Simulation summary

We ran LDA on the (010) surface of ZrTiSi2 [P21/m] (5.5 Å film) (remark: doubtful: it includes the strain energy of another functional's geometry) and found that its specific surface energy is 2.18 J/m2.
We ran PBEsol on tetragonal SrAl4 [I4/mmm] and found that its volume is 21.8 Å3/atom.
We ran SevenNet-l3i5 (machine-learned potential) on wurtzite ZnO(10-10) [P6_3mc] (film 11.2 angstroms in thickness) and found that its specific surface energy is 0.85 J/m2.
We ran PBE+D3(BJ) on Al5Ga3Te3Se3S2 [Pm] and found that its harmonic mean of the directional hole effective masses is 0.305 m0 and its energy relative to the composition-weighted average of Ga8Te3Se3S2 and Al8Te3Se3S2 in their Pm forms is -15.79 meV atom⁻¹.
When neutral hydrogen in an interstitial position (H_i) in A15 Mo3Si [Pm-3n] (supercell of 32 atoms) is calculated with r²SCAN, the maximum change in position of a host atom is 0.116 Å.
We ran PBE+D3(BJ) on a neutral zinc-site vacancy (V_Zn) (site 3 of 3) in trigonal Zn3In2S6 [P3m1] (supercell of 33 atoms) (remark: doubtful: the moment doesn't fit the electron count, so bands are partly filled on this k-mesh) and found that its net spin magnetization integrated over the cell is 0.815 μ_B and its highest spin moment of any atom is 0.048 μ_B.
We ran PBE on NaCl-type SnSe(110) (film 4.2 angstroms in thickness) (remark: doubtful: it includes the strain energy of another functional's geometry) and found that its specific surface energy is 0.16 J/m2.
We ran PBE+D3(BJ) on a chlorine-on-selenium substitution (Cl_Se) (site 7 of 7) in monoclinic Pt5SSe7Te2 [Cm] (14.3% Cl-doped) and found that its cell parameter a is 20.97 Å, its unit cell dimension b is 3.797 Å, its lattice constant c is 8.290 Å, its average bond length at the dopant site (3 nearest neighbors) is 2.601 Å and its volume change per atom is 1.251 %.
We ran PBEsol on rhombohedral Bi2TeSe(11-20) [R-3m] (film 4.7 angstroms in thickness) and found that its average nearest-neighbour interatomic distance is 2.744 Å, its vertical distance between the film's topmost and bottommost nuclei is 3.954 Å and its closest atom–atom distance is 2.680 Å.
When a niobium-on-zirconium substitution (Nb_Zr) in orthorhombic ZrO2 [Pca2_1] (25% Nb-doped) is calculated with PBEsol, the cell parameter a is 5.223 Å, the unit cell dimension b is 5.021 Å, the lattice constant c is 5.049 Å, the average bond length at the dopant site (7 nearest neighbors) is 2.105 Å and the volume change per atom is -1.800 %.
We ran SevenNet-l3i5 (machine-learned potential) on monoclinic SrPbS2O6 [Pm] and found that its volume is 15.2 Å3/atom.
When tetragonal Cd5S3Te2(100) [I-4m2] (film 8.8 angstroms in thickness) is calculated with Stillinger-Weber (force field), the specific surface energy is 0.72 J/m2.
We ran PBE on B2 ScCu [Pm-3m] and found that its DOS within ~0.4 eV of E_F is 0.831 states/eV per atom.
We ran MACE-MPA-0+D3(BJ) (machine-learned potential) on a neutral germanium-on-mercury antisite (Ge_Hg) in stannite-type Cu2HgGeS4 (biaxially strained by +1.5% in the (001) plane, supercell of 32 atoms, pure-element chemical potentials) and found that its ΔE_f is 0.44 eV.
We ran PBEsol on a substitutional cadmium atom (Cd_Ni) in cubic Ni [Fm-3m] (1/27 substitution) and found that its ΔE_sub is 0.93 eV.
We ran PBEsol on chalcopyrite CuInSe2 [I-42d] and found that its cell parameter a is 5.766 Å and its lattice constant c is 11.61 Å. Experimentally, CuInSe2 (I-42d) has a = 5.782, c = 11.564 Å (chalcopyrite).